Calculated properties

| Compound | Symmetry | Case | Method | Remark | Result |
|---|---|---|---|---|---|
| ordered In₀.₅Al₀.₅P | Cm, No. 8 | - | r2SCAN | - | high-frequency dielectric constant ε∞ (r2SCAN) 8.30 |
| stannite-type CuMn₂InSe₄ | I4̄2m, No. 121 | - | PBE | - | calculated min. direct gap 0.76 eV |
| Bi₂O₂S | P3̄m1, No. 164 | - | r2SCAN+D4, harmonic | - | r2SCAN wavenumber of the lowest Γ-point optical phonon (negative when imaginary) 67 cm-1; frequency of the top phonon branch at Γ at the r2SCAN level, ignoring LO-TO splitting 391 cm-1; min. cell-doubling phonon freq. (r2SCAN, imaginary as negative) 45 cm-1; frequency of the most unstable phonon mode from r2SCAN (negative, or 0 if all modes are stable) -42 cm-1; maximum phonon frequency (r2SCAN) 496 cm-1 |
| Tl2Hf5Se8Br6 | P-3 | - | r2SCAN+rVV10 | - | net spin moment 0.0 Bohr magnetons per atom |
| MnCrS₂ | C2/m, No. 12 | transition: Néel | r2SCAN linear response | - | linear-response Curie–Weiss temperature ΘCW -789 K |
| NaCu₃HfSe₄ | P4̄3m, No. 215 | - | HSE06 | - | calculated energy gap 2.4 eV |
| HfO | P6̄2m, No. 189 | - | r2SCAN | - | net spin moment 0.0 Bohr magnetons per atom |
| UPtSn | F-43m | - | r2SCAN | - | formation energy per atom -0.8 eV atom⁻¹ |
| Lu₄Y₂Os₉Al₃ | R3̄m, No. 166 | - | r2SCAN | - | net spin moment 0.2 Bohr magnetons per atom |
| Eu₂GdTaO₆ | P2₁/c, No. 14 | - | PBE | - | cell volume per atom 14 Å^3/atom |
| Y₂Fe₃Rh | R3̄m, No. 166 | - | r2SCAN | - | density ρ 7.22 g/cc; E_coh 4.87 eV atom⁻¹; total DOS at the Fermi energy 0.473 per eV per atom |
| TlTmTe₂ | P6₃/mmc, No. 194 | - | r2SCAN+rVV10 | 4f levels left out | calculated min. direct gap 2.00 eV |
| BaCa₂P₂ | P3̄m1, No. 164 | - | HSE06 | - | calculated min. direct gap 2.25 eV |
| TiMn₆Ir₆ | Cmmm, No. 65 | - | r2SCAN | - | maximum local magnetic moment 3.68 μ_B; Js 0.00 T; magnitude of the spin polarisation of the Fermi-level density of states 0.0 %; energy of the lowest non-ferromagnetic order relative to the ferromagnetic state -432 meV per magnetic atom |
| Tl₂AgGaF₆ | R3̄m, No. 166 | - | r2SCAN | - | cell volume per atom 17 Å^3/atom |
| Be₂(BO₃)F | R3̄c, No. 167 | - | DD-r2SCANH | - | minimum direct energy gap less the fundamental gap with the dielectric-dependent hybrid DD-r²SCANH 0.00 eV |